DFT results

Calculations on a Zn atom (neighbours O at 1.89, 2.16, 2.19 and 2.29 Å; H at 1.63 Å; nearest metal In at 2.92 Å; 1.63 Å from the defect) at interstitial H (charge -1; as H on metal; nearest metals Zn at 1.6 Å, In at 2.0 Å, Zn at 3.2 Å, Zn at 3.3 Å and In at 3.7 Å) in low-density amorphous InGaZnO4 (5.53 g/cm³) with HSE06 on r2SCAN geometries (remark: such values missed their lab check; a learned potential made the glass; usually not the lowest form at this charge) yield a quadrupole coupling C_Q of ⁶⁷Zn of -26.6 MHz and a field-gradient asymmetry η of 0.75.